Calculations on Pt on Ru(0001) at 10000 Pa and 260 °C with our DFT code (PBE) yield a lowest ΔE for place exchange with the second layer of 0.61 eV, an activation barrier for the O + H reaction of 0.67 eV, an OH + H activation energy (E$_a$) of 0.28 eV and a cleaning time (log10 of the value in seconds) of -5.84.
Calculations on PaIr$_2$B$_2$C in I4/mmm, no. 139 with r2SCAN meta-GGA yield a magnetic moment of 0.1 μB/atom.
Calculations on YPt$_2$Sn$_2$ in P$\bar{3}$m1, no. 164 with r2SCAN meta-GGA yield a formation enthalpy of -0.8 eV/atom.
Calculations on SrPb(BO3)2 in R-3 (start: r²SCAN) with G₀W₀@r2SCAN yield a G0W0-corrected r2SCAN minimum direct band gap of 5.08 eV and a lowest direct bandgap relative to the fundamental bandgap (one-shot GW from r2SCAN) of 0.70 eV.
Calculations on Cs$_2$LiScBr$_6$ in P6$_3$mc, no. 186 with r2SCAN+rVV10 yield a volume per atom of 31 A^3/atom.
With r2SCAN+rVV10, we obtain for PdTlPb in F-43m a theoretical band gap of 0.0 eV.
With VASP (PBE, initial state), we obtain for the Si–Si dimer with H$_3$C on the left atom and Cl on the right a Si 2p XPS shift of the right-hand atom of 0.65 eV.
Calculations on a sample of GaAs with 10^20.65 Be and 10^20.05 Te dopant atoms per cubic centimeter that was grown at 1000 °C (anion share 0.7, hydrogen pressure 10^−1.5 bar) before annealing at 425 °C with our DFT code (r2SCAN) yield a log10 of the hole concentration in cm⁻³ of 20.52, a log₁₀ of the charge carried by compensating defects in e per cm³ of 19.22, a log10 dopant solubility [cm^-3] of 20.81 and a supersaturation Δμ of -0.139 eV.
With PBE bands corrected to HSE06 with PBE electron-phonon scattering, in an energy-diffusion equation, we obtain for 20 µm of 3C-BP, doped to 3e15 cm⁻³ an E(α$_n$ = 10⁴ cm⁻¹) of 0.963 MV/cm.
Calculations on Sc$_2$CCl$_2$ in R$\bar{3}$m, no. 166 with HSE06 hybrid DFT yield a theoretical band gap of 1.7 eV.
Calculations on a crystal of GeO$_2$ grown at anion share 1 and a temperature of 475 °C, with aluminum doping of 10^17.5 per cm³ with VASP (PBEsol with hybrid band edges) yield an E$_F$ at 300 K of 0.636 eV, an acceptor binding energy of 0.313 eV, a log₁₀ of the charge carried by compensating defects in e per cm³ of 17.2 and a supersaturation Δμ of 0.262 eV.
With r2SCAN meta-GGA, we obtain for Ir4Ga3Si in Im-3m a theoretical band gap of 0.0 eV.